DFT results

1. gas-phase fragmentation of the AlCl(NCO)⁻ anion to AlCl⁻ and neutral NCO: ωB97M-V//ωB97X-D3(BJ) (remark: not checked against measurements) dissociation energy at 0 K 5.38 eV
2. the reaction Al(acac)(CH3)* → Al(acac)* + CH3* on Co(0001), acac: acetylacetonate: RPBE//rev-vdW-DF2 (remark: this method puts whole depositions too far uphill) surface reaction energy ΔE, each adsorbate in its own cell -0.77 eV
3. gaseous tetraisopropoxotitanium (Ti(OiPr)4), C atom (bonded to 3 H and C; one of 8 alike), isolated-molecule calculation: PBEsol ΔSCF on r²SCAN+rVV10 geometries carbon 1s ionisation energy referred to the vacuum level and calibrated against one measured line 290.15 eV, EB(C 1s) − EB(C 1s of C bonded to 4 H in gas-phase CH4) -0.69 eV
4. the reaction CoCp(CO)* → Co(Cp)* + CO* on Co/Si-terminated CoSi(100): optB88-vdW//rev-vdW-DF2 (remark: the same calculation in rev-vdW-DF2 missed its lab check) activation barrier relative to the adsorbed reactant 0.20 eV